Simulation summary

Formula; Case; Method; Remark; Result
gas-phase reaction ReCp(vtms)(CO)2 → ReCp(CO)2 + SiMe3(vinyl); vtms: vinyltrimethylsilane; CCSD(T)//PBE0-D3(BJ); not checked against measurements; enthalpy of bond dissociation at 298 K 226.0 kJ/mol
gas-phase reaction TiCpBr3 → TiCpBr2 + Br; -; r2SCAN-D4//PBE0-D3(BJ); -; enthalpy of bond dissociation at 298 K 309.2 kJ/mol
the gas-phase reaction SnH2Me2 → SnH2Me + Me; -; PBE0-D3(BJ); -; "enthalpy of bond dissociation at 298 K 282.3 kJ/mol; ΔS_rxn at 298 K and 1 bar 160 J/(mol K)"
gas-phase reaction P(NiPr2)3 → P(NiPr2)2 + NiPr2; -; ωB97M-V//PBE0-D3(BJ); not checked against measurements; "enthalpy of bond dissociation at 298 K 254.1 kJ/mol; reaction free energy at 298 K and 1 bar 180 kJ/mol; reaction free energy at 500 K and 1 bar 131 kJ/mol; reaction free energy at 700 K and 1 bar 83 kJ/mol"
the gas-phase reaction Zr(NMe2) → Zr + NMe2; -; ωB97M-V//PBE0-D3(BJ); "not checked against measurements; a ground state's spin is unsure; spin-orbit coupling is treated only roughly"; "enthalpy of bond dissociation at 298 K 328.4 kJ/mol; reaction free energy at 298 K and 1 bar 289 kJ/mol; reaction free energy at 500 K and 1 bar 262 kJ/mol; reaction free energy at 700 K and 1 bar 234 kJ/mol"
gas-phase reaction TeMe(nPr) → TeMe + nPr; -; r2SCAN-D4//PBE0-D3(BJ); spin-orbit coupling is treated only roughly; enthalpy of bond dissociation at 298 K 192.1 kJ/mol
gas-phase reaction InBr3(NH3) → InBr3 + NH3; -; CCSD(T)//PBE0-D3(BJ); -; enthalpy of bond dissociation at 298 K 111.9 kJ/mol
gas-phase reaction Zr(MeCp)(OtBu)3 → Zr(MeCp)(OtBu)2 + OtBu; -; ωB97M-V//PBE0-D3(BJ); not checked against measurements; "enthalpy of bond dissociation at 298 K 456.4 kJ/mol; reaction free energy at 298 K and 1 bar 398 kJ/mol; reaction free energy at 500 K and 1 bar 355 kJ/mol; reaction free energy at 700 K and 1 bar 313 kJ/mol"
gas-phase reaction TaF4(NEt2) → TaF4 + NEt2; -; r2SCAN-D4//PBE0-D3(BJ); not checked against measurements; enthalpy of bond dissociation at 298 K 341.7 kJ/mol
gas-phase reaction WCl5(OMe2) → WCl5 + Me2O; -; ωB97M-V//PBE0-D3(BJ); "this method missed its lab check; spin-orbit coupling is treated only roughly"; "enthalpy of bond dissociation at 298 K 77.4 kJ/mol; reaction free energy at 298 K and 1 bar 32 kJ/mol; reaction free energy at 500 K and 1 bar 0.0 kJ/mol; reaction free energy at 700 K and 1 bar -30 kJ/mol"
the gas-phase reaction Ga(SMe)3 → Ga(SMe)2 + SMe; -; ωB97M(2)//PBE0-D3(BJ); not checked against measurements; enthalpy of bond dissociation at 298 K 331.2 kJ/mol
gas-phase reaction TiCl(NMe2)3 → TiCl(NMe2)2 + NMe2; -; ωB97M(2)//PBE0-D3(BJ); not checked against measurements; enthalpy of bond dissociation at 298 K 345.9 kJ/mol